Calculations on LaCoN3 in P4bm (no spin) with r2SCAN yield a formation energy from the elements of -0.46 eV atom⁻¹.
With r²SCAN+U, we obtain for CaNiAs₂O₇ in P2₁/c a formation energy from the elements of -1.88 eV atom⁻¹.
Calculations on Ba₂Mn₂Sb₂O in P6₃/mmc with r²SCAN+rVV10 yield a formation energy from the elements of -1.40 eV atom⁻¹.
With r²SCAN+U, we obtain for BaY2CoO5 in Pnma a formation energy from the elements of -3.15 eV atom⁻¹.
With HSE06, we obtain for CuAlGeTe4 in I-4 a formation energy from the elements of -0.32 eV atom⁻¹.
Calculations on Hf4C3N in R-3m with r2SCAN yield a formation energy from the elements of -1.34 eV atom⁻¹.
Calculations on Hf₂S in P3̄m1 with r2SCAN yield a formation energy from the elements of -1.14 eV atom⁻¹.
With r²SCAN+rVV10, we obtain for MgPd₂Si in Pnma a formation energy from the elements of -0.66 eV atom⁻¹.
With r2SCAN, we obtain for Sc4Ga2O in Fd-3m a formation energy from the elements of -1.32 eV atom⁻¹.
Calculations on Ca₂LaBiO₆ in Pc (no spin) with r²SCAN+rVV10 yield a formation energy from the elements of -2.66 eV atom⁻¹.
With r2SCAN, we obtain for Zr₂CoNi in Amm2 a formation energy from the elements of -0.34 eV atom⁻¹.
Calculations on Sc₂OSe₂ in C2/m with HSE06 yield a formation energy from the elements of -2.50 eV atom⁻¹.
Calculations on Na₂MgGeTe₄ in I4̄ with r²SCAN+rVV10 yield a formation energy from the elements of -0.68 eV atom⁻¹.
With r²SCAN+D4, we obtain for HfCl in R3̄m a formation energy from the elements of -1.52 eV atom⁻¹.
Calculations on NbAsO₅ in C2/c with r²SCAN+rVV10 yield a formation energy from the elements of -2.11 eV atom⁻¹.
Calculations on La2BiTe5 in Amm2 with r²SCAN+rVV10 yield a formation energy from the elements of -1.20 eV atom⁻¹.
Calculations on Rb₂CrO₃ in Cmce with r2SCAN yield a formation energy from the elements of -2.02 eV atom⁻¹.
Calculations on PtCdBi in F4̄3m with r²SCAN+rVV10 yield a formation energy from the elements of -0.30 eV atom⁻¹.
Calculations on Th₂AsON in P3m1 with r2SCAN yield a formation energy from the elements of -2.54 eV atom⁻¹.
Calculations on Cs₂MnFe(CN)₆ in Fm3̄m with r2SCAN yield a formation energy from the elements of -0.28 eV atom⁻¹.
With r²SCANh, we obtain for BaErAl₃SiO₃N₄ in P6₃mc a formation energy from the elements of -2.38 eV atom⁻¹.
With r2SCAN, we obtain for Sc9In3O2 in P-3m1 a formation energy from the elements of -1.25 eV atom⁻¹.
Calculations on Mg₂HgZn₂Se₅ in I4̄m2 with r2SCAN yield a formation energy from the elements of -0.96 eV atom⁻¹.
With r2SCAN, we obtain for Ru₃Sn₇ in Im3̄m a formation energy from the elements of -0.17 eV atom⁻¹.
With r2SCAN, we obtain for Ca₃Pt₇Si₄ in C2/m a formation energy from the elements of -1.00 eV atom⁻¹.
In the lab, CaMoO4 (I41/a) shows a formation enthalpy of -1541.4 kJ/mol (single crystal, 298 K). With r²SCAN+rVV10, we obtain for powellite (CaMoO₄) a formation energy from the elements of -2.79 eV atom⁻¹.
With r2SCAN, we obtain for Cd₃BeTe₄ in I4̄2m a formation energy from the elements of -0.52 eV atom⁻¹.
With r2SCAN, we obtain for Nb₃As in Pm3̄n a formation energy from the elements of -0.43 eV atom⁻¹.
In experiments on MoS2 (hexagonal, P63/mmc), the formation enthalpy is -275.7 kJ/mol, or -0.9525 eV/atom (298 K). Calculations on 3R-MoS₂ in R3m with r²SCAN+rVV10 yield a formation energy from the elements of -0.99 eV atom⁻¹.
Calculations on Rh₂TeO₆ in P4₂/mnm with r²SCAN+U yield a formation energy from the elements of -1.08 eV atom⁻¹.
With HSE06, we obtain for Sr₆La₂Al₅Ta₃O₂₄ in R3̄m a formation energy from the elements of -3.23 eV atom⁻¹.
With r2SCAN, we obtain for Mg₃Zr₅ in Amm2 a formation energy from the elements of 0.10 eV atom⁻¹.